Crystal  System  Theory  Remark  Energy of mixing from WSSe and MoSSe as such sheets [meV/atom]
MoW3S4Se4  two-dimensional structure  GFN1-xTB (tight binding)  doubtful: the cell and its end members may not have kept one structure  -1.194